Computed values

Q: What does LDA give for monoclinic GaAl (100) (space group C2/m, #12) (slab thickness = 18.9 Å) (remark: doubtful: it includes the strain energy of another functional's geometry)?
A: The surface energy is 0.8 J/m².

Q: What does GGA-PBEsol give for orthorhombic Co2Cu3 (001) (space group Immm, #71) (slab thickness = 12.6 Å)?
A: The surface energy is 3.3 J/m².